Simulation summary

formula  symmetry  functional  energy of formation [eV per atom]
VTiTaB$_3$  Imm2, no. 44  PET-OMat-S (machine-learned potential)  -0.48